crystal & space group & case & functional & remark & result \\
\hline
wurtzite AlN & P63mc & Tc on Al's site, net spin 0 μB at charge 0 and 1 μB at charge -1, in a metastable form at charge -1 & DD-r2SCAN + one-dimensional multiphonon theory with HSE06 coupling & a lower electronic state was found; from an extrapolated curve; such values missed their lab check badly, and real capture can be far faster & direct multiphonon capture cross-section at 300 K (electron capture at charge 0) 9.3e-20 cm² \\
the reaction SiH3N(CH3)2* → SiH2N(CH3)2* + H* on Si-terminated tetragonal WSi2(112) precovered with 4.8 CH3 per nm² & - & 1.24 nm² cell & rev-vdW-DF2 & this method missed its lab check on clean surfaces' barriers; the surface itself rearranges & activation barrier from the adsorbed reactant 1.39 eV; energy of the transition state relative to the gas-phase reactant 1.08 eV \\
near-interface O dangling bond back-bonded to three Hf for amorphous HfO2 on monolayer MoS2 & - & 1.4 Å into the amorphous HfO2 from interface 2, total charge 0, reaction: O-H + H′2 → O-H′ + HH′ & HSE06+D3(BJ) + transition-state theory with a kT/h prefactor & one path at one site in one model; more than one step, with one saddle converged; not checked against measurements & log10 of the zero-point-corrected forward rate per second (at 125 °C) 0.8; log10 of the zero-point-corrected forward rate per second (at 400 °C) 6.0; log10 of the zero-point-corrected reverse rate per second (at 125 °C) 0.8; log10 of the zero-point-corrected reverse rate per second (at 400 °C) 6.0 \\
the reactant complex of the gas-phase abstraction MoH2Cp2 + F → MoHCp2 + HF & - & doublet & ωB97X-D3(BJ) & - & entropy at 298 K and 1 bar relative to the separated reactants -102.8 J/(mol K); Mo-F distance (additional bond between the two reactants) 1.99 Å; Mo-F Mayer bond order (additional bond between the two reactants) 0.73; total Hirshfeld charge on the first reactant's atoms 0.36 e; net spin population on the first reactant's atoms 0.99 \\
clean (0001) surface of ruthenium & - & band of the antisymmetric C-H stretch of CH3 bonded to three Ru (2 modes per cell) at the reacting site before the step Me* → CH2* + H* (earlier: Me is adsorbed alone), 1.0 nm² cell & rev-vdW-DF2 & not checked against measurements & infrared intensity (per cell, field normal to the surface) 0.0 km/mol \\
non-crystalline In–Ga–Zn oxide with [In]:[Ga]:[Zn] = 1:2:1 & - & Zn atom (with a share of the trapped electrons; neighbours O at 1.97, 2.03 and 2.28 Å; nearest metal Ga at 2.36 Å; 2.78 Å from the defect) at interstitial H (charge -1; as a hydroxyl; nearest metals Zn at 2.2 Å, Ga at 2.2 Å, In at 2.7 Å, Zn at 2.8 Å and Ga at 3.1 Å) & r²SCAN & a learned potential made the glass; metals trap two of the electrons, and in HSE06 such forms are almost never as stable as charge +1 & gain of s electrons in the atom's sphere (relative to the same atom without the defect) 0.08 \\
Ta & P4_2/mnm & one boron atom captured by a single vacancy, the lowest of the inequivalent Ta sites, B next to 10 Ta & RPBE on rescaled r2SCAN geometries & not checked against measurements & binding energy of interstitial B to the vacancy (positive if they attract, without zero-point energy) 1.59 eV; binding energy of interstitial B to the vacancy (positive if they attract, with zero-point energy from r2SCAN) 1.65 eV \\
CF3CO(a) → CCF3(a) + O(a) on the Ir(111) surface with a preadsorbed oxygen density of 5.8 atoms/nm² & - & 1.03 nm² cell & harmonic transition-state theory on optB88-vdW//rev-vdW-DF2 & the same calculation in rev-vdW-DF2 missed its lab check on clean surfaces' barriers; the barrier may be too high, as the path starts above the reactants' lowest state & log10 of the forward rate constant in s⁻¹ (200 °C) -7.5; log10 of the forward rate constant in s⁻¹ (300 °C) -3.9; log10 of the forward rate constant in s⁻¹ (400 °C) -1.4; log10 of the backward rate constant in s⁻¹ (300 °C, per site at unit coverages) -1.6 \\
surface decomposition Al(CH2CHCH2)* → Al* + CH2CHCH2* on Ni2Al3(10-11) terminated by aluminum & - & - & harmonic transition-state theory on r2SCAN+rVV10//rev-vdW-DF2 & the same calculation in rev-vdW-DF2 missed its lab check on barriers & log10 of the forward rate constant in s⁻¹ (200 °C) 3.8; log10 of the forward rate constant in s⁻¹ (300 °C) 5.3; log10 of the forward rate constant in s⁻¹ (400 °C) 6.4; log10 of the backward rate constant in s⁻¹ (300 °C, per site at unit coverages) -0.1 \\
a shorted capacitor of polar (Pca21) HfO2 (001) between Ti-ended TiN(111) electrodes & - & 8 cation planes thick, rock-salt TiN strained to fit the film, abrupt single-domain model, polarization counted from cubic fluorite, with 1 O removed for each outermost cation at its top interface, polarized toward the top interface & LDA on r2SCAN+rVV10 geometries & not checked against measurements & out-of-plane electric field in the film (negative if it opposes the polarization) -2.9 MV/cm \\
(101) face of alpha-cristobalite SiO2 carrying 4.9 hydroxyls per square nanometre as single silanols & - & C atom (in C2H7O3Si; bonded to 3 H and Si; one of 2 alike) of the adsorbed product of the step O-SiHMe2* + O3 → O-SiMe2(OOOH)* (earlier: SiH2Me2 binds at O-H and loses H as H2), coverage 0.61 per nm² & r2SCAN ΔSCF on r2SCAN+rVV10 geometries & not checked against measurements; the product may have lower forms & core-level C 1s binding-energy shift (relative to C bonded to 3 H and Si in gaseous SiH2Me2) -0.43 eV; initial-state part of the C 1s shift (relative to C bonded to 3 H and Si in gaseous SiH2Me2) 0.32 eV; final-state (screening) part of the C 1s shift (relative to C bonded to 3 H and Si in gaseous SiH2Me2) -0.75 eV \\
Al2O3 layer on the (0001) surface of Al0.25Ga0.75N & - & N atom (bonded to 2 Al at 1.87 to 1.89 Å and 2 Ga at 1.95 to 1.99 Å; 3.3 Å from the defect's centre; 4.1 Å into the Al0.25Ga0.75N from the interface at the Ga face (0001) of Al0.25Ga0.75N) at an N vacancy (charge -1; 4.0 Å into the Al0.25Ga0.75N from the interface at the Ga face (0001) of Al0.25Ga0.75N) in a stack & HSE06 ΔSCF & atoms' shifts narrowly missed their lab check; one small model of the interface; the glass has partly ordered & core-level N 1s binding-energy shift (relative to the mean line inside the Al0.25Ga0.75N without the defect) -0.87 eV \\
O vacancy with added F near the interface of SiO2 on the polar faces of 4H-SiC & - & 0.7 Å into the amorphous SiO2 from interface 2, the C face, (000-1), of 4H-SiC against SiO2 & HSE06 & one site in one model; one charge is only metastable; its depth differs with its charge; this method missed its lab check & transition level above valence band of 4H-SiC (+1/0) -0.18 eV \\
the reaction CHNH2* → NH2* + CH* on Al-terminated NiAl(100) & - & - & rev-vdW-DF2 & not checked against measurements & reaction energy (each species adsorbed separately) -1.38 eV \\
non-crystalline In–Ga–Zn oxide with [In]:[Ga]:[Zn] = 1:3:2 & - & O atom (bonded to 2 Ga and 1 Zn; 3.60 Å from the defect) at an O vacancy (charge 0; the missing O was bonded to 1 Ga and 3 Zn; nearest metals Zn at 1.2 Å, Ga at 1.4 Å, Zn at 3.0 Å, Zn at 3.2 Å and Ga at 3.2 Å) & r²SCAN & not checked against measurements; a learned potential made the glass; includes a lasting rearrangement of the glass; with the core hole its sign may differ & initial-state O 1s binding-energy shift (relative to its element's mean in the defect-free film) 0.15 eV; initial-state O 1s binding-energy shift (relative to the same atom without the defect) -0.06 eV \\
gas-phase Fe(CO)2(PF3)⁺ production via e⁻ + Fe(CO)3(PF3) → Fe(CO)2(PF3)⁺ + CO + 2e⁻ & - & - & r2SCAN-D4//ωB97X-D3(BJ) & not checked against measurements; a ground state's spin is unsure & thermochemical threshold energy at 0 K 9.51 eV \\
bare GaN(10-10) & - & one impact of a neutral 15 eV Ar atom, incident along the normal, aimed at a point 0.1 Å from the middle of the widest gap between the top atoms, on a line that passes 1.64 Å from N at the top and 1.73 Å from Ga 0.3 Å below the top, slab at 0 K, depths below the host's highest atom, negative above it & r2SCAN molecular dynamics & one trajectory, not a mean & kinetic energy of the projectile (at 1.3 fs) 15.04 eV; kinetic energy of the projectile (at 8.9 fs) 15.03 eV; kinetic energy of the projectile (at 16.5 fs) 14.63 eV; kinetic energy of the projectile (at 24.3 fs) 12.75 eV; kinetic energy of the projectile (at 34.2 fs) 6.91 eV; kinetic energy of the projectile (at 40 fs) 2.98 eV \\
the reaction MoO2(acac)2* → MoO2(CH3C(O)CHC(CH2)O)(acac)* + H* on Mo(321) precovered with 9.0 NH per nm² & - & 1.67 nm² cell, acac: acetylacetonate & harmonic transition-state theory on RPBE//rev-vdW-DF2 & the layer rearranges into a higher form than its reference, and a lower one may exist; the search may have missed a lower arrangement of the layer; may be too fast, as any rise to the separated fragments isn't counted & log10 of the forward rate constant in s⁻¹ (200 °C) 9.3; log10 of the forward rate constant in s⁻¹ (300 °C) 10.0; log10 of the forward rate constant in s⁻¹ (400 °C) 10.5; log10 of the reaction probability per collision from the gas (300 °C, if the layer doesn't block it) -5.7 \\
wurtzite Zn0.67Mg0.33O with Si on 2.08% of the cation sites and compensating vacancies on 2.08% of the cation sites & - & stress-free, one quasi-random Zn30Mg16SiO48 cell & HSE06 & not checked against measurements & lattice constant a 3.256 Å; lattice constant c 5.171 Å \\
otherwise clean GaAs(110) surface & - & reaction SiH3* → SiH2* + H* (decomposition of an adsorbed fragment; the group's H moves to a surface Ga atom that is two bonds from its site, and its Si atom bonds to a surface As atom that is three or more bonds from its site) at two bonded surface atoms (Ga-SiH3 and As-H), 1.35 nm² cell & RPBE//r2SCAN+rVV10 & not checked against measurements & reaction energy 0.33 eV; reaction energy (to the product, at the best site found) 0.19 eV \\
Si2Ti & Fddd & sulfur displaced off-center from the titanium lattice site, with a the shortest axis and c the longest & PBEsol + defect scattering theory & not checked against measurements; only metastable, as the same atoms are lower as a pair & residual resistivity in the dilute limit (averaged over directions) 27.1 μΩ cm per at.% \\
O(2×1)/W(110) with threefold-hollow adsorption at θ_O = 0.5 & - & C atom (in C6H14N; bonded to H, N and 2 C; C-N 1.50 Å, C-C 1.53 to 1.54 Å) of the adsorbed product of the step SiH3(NiPr2) → SiH3* + NiPr2*, coverage 0.88 per nm² & RPBE ΔSCF on r2SCAN+rVV10 geometries & not checked against measurements; the product may have lower forms & core-level C 1s binding-energy shift (relative to C bonded to H, N and 2 C in gaseous SiH3(NiPr2), after adding the adsorbate-free surface's work function) -1.25 eV \\
gas-phase ligand exchange TiH2CpCl + SiH4 → TiH3Cp + SiH3Cl & - & - & r2SCAN-D4//ωB97X-D3(BJ) & not checked against measurements & reaction enthalpy at 298 K 139.0 kJ/mol \\
the intermediate in the aqueous cleavage of the Si-O bond of Si(OSiH3)(CH3)2-OSiH3 (a cluster model of a low-k organosilicate) by HF with H3PO4 & - & 3 further explicit waters, etchant at 1 mol/L, its parts already together, associative path; at this point: adduct & ωB97M-V/SMD//B3LYP-D4 & - & Si-O Wiberg bond order (bond to the leaving group) 0.46; intrinsic atomic orbital charge on the central Si 1.66 e; intrinsic atomic orbital charge on the leaving O -0.98 e; Si-F Wiberg bond order (new bond) 0.39 \\
rutile TiO2 & P42/mnm & Tc on Ti's site, net spin 0 μB at charge +3 and 1 μB at charge +2 & HISS & depends on the cell's size; the host also self-traps holes; such values missed their lab check & vertical emission energy if radiative (hole capture at charge +2) 0.11 eV; vertical photoionization energy (hole release from charge +3) 2.12 eV \\
hydrogen-terminated silicon (110) surface (one H per topmost atom) after replacing 4.8 hydrogen atoms per square nanometer with fluorine & - & recoil ejection of F from the surface, kick along the outward normal to the F atom, which has 1 F-Si bond to the surface and lies 0.01 Å below the highest atom, 1.25 nm² cell at 0 K & RPBE on r2SCAN geometries & the same calculation in r2SCAN missed its lab check on differences between elements' cohesive energies & frozen-atom removal energy (to take neutral F far away with every atom frozen) 5.53 eV \\
pristine TiN(100) & - & F atom (bonded to Ti of the surface) of the adsorbed product of the step WF6 → WF5* + F*, coverage 0.86 per nm² & r2SCAN+rVV10 & the program warned about the relaxation's electronic state; the product may have lower forms & bond length F-Ti (to the surface) 1.79 Å; height above the adsorbate-free surface's top heavy atom 2.0 Å \\
La2O3 with an amorphous structure & - & reaction La-O + NH3 → La-NH2 + H-O of one molecule with one La-O bond, at one 2.55 Å bond picked for a low transition state, with the attacked La bonded to 6 O, and the leaving O to 4 La at angles of 89°, 94° and 122° to the bond, with the molecule beside it, before it reacts & r2SCAN+rVV10 & a learned potential made the glass; other bonds change too & distance from the attacked La to the leaving O 2.38 Å; distance from the attacked La to the molecule's N 3.18 Å; distance from the molecule's N to the transferred H 1.06 Å; distance from the leaving O to the transferred H 1.70 Å \\
interstitial oxygen in amorphous indium gallium zinc oxide (In:Ga:Zn = 2:1:3) & - & mean over sites & DD-PBE0 & a learned potential made the glass; not checked against measurements; it may sooner change its charge at most sites; a lower hop is often missed & lowest single-hop barrier (charge 0, the O-O bond passes to another pair of O) 1.57 eV \\
free-standing (101) slab of tetragonal (P42/nmc) ZrO2 with 6 cation layers & - & indexed on a 3.6 × 3.6 × 5.2 Å cell, with 2 H2O taken up on each face, doped with 1 Ge for Zr per 45 Å² cell, dopants in the middle layers & r2SCAN+rVV10 & not checked against measurements & mean effective coordination number of Ge 4.0; mean bond length of Ge 1.809 Å; mean Bader charge of Ge 2.46 e; mean change in the bond vectors far from the dopants 0.05 Å \\
reaction Ni(EtCp)2* → Ni(cyclo[C(CHCH3)CHCHCHCH])(EtCp)* + H* on Ni/Si-terminated NiSi(111) precovered with 3.9 I per nm² & - & 1.54 nm² cell & harmonic transition-state theory on rev-vdW-DF2 & this method missed its lab check on clean surfaces' barriers; the layer rearranges into a higher form than its reference, and a lower one may exist; any barrier to entering the layer is left out; may be too fast, as any rise to the separated fragments isn't counted & log10 of the reaction probability per collision from the gas (300 °C, if the layer doesn't block it) -0.1 \\
NbSi2 & P6_222 & vacancy-mediated Cu diffusion, on Nb's site, paired with a vacancy of Nb & optB86b-vdW on r2SCAN geometries & the same calculation in r2SCAN missed its lab check; an upper bound & activation energy of diffusion at a fixed vacancy concentration 4.17 eV \\